Calculated properties

[HSE06] Cr2Ta2C3 (space group C2/m): V/N = 10.7 A^3/atom
[HSE06] LaZrPt2Ge2 (space group P-3m1, no. 164): V/N = 20.0 A^3/atom